Computed values

LDA predicts that substitutional Bi on the Te site (BiTe) in tetradymite-type Sb2SeTe2 (1/14 substitution) has a calculated highest occupied to lowest unoccupied eigenvalue gap of 0.000 eV.
PBE gives PdFeAs2Se2 in P21, No. 4 (remark: doubtful: it includes the strain energy of another functional's geometry) a ΔHf of -0.21 eV per atom.
LDA gives a neutral Bi interstitial in NiAs-type PtBi in P63/mmc (32-atom cell) a largest displacement of a host atom of 2.602 angstrom.
PBE gives AlSc3InYN6 in Cm, No. 8 a conduction-band effective mass of 0.39 mₑ.
PBE gives the (100) surface of NbGeSb in P4/nmm (5.5 Å film) a calculated VBM–CBM gap of 0.00 eV.
PBEsol gives the (10-10) surface of Ru2B3 in P63/mmc (7.5 Å film) a work function φ of 5.14 eV.
SevenNet-l3i5+D3(BJ) (machine-learned potential) predicts that WSSe in Pm has an average volume per atom of 18.6 Å³/atom.
PBEsol gives the (110) face of B2 ZrRu in Pm-3m, No. 221 (slab thickness = 6.9 Å) a work function φ of 4.40 eV.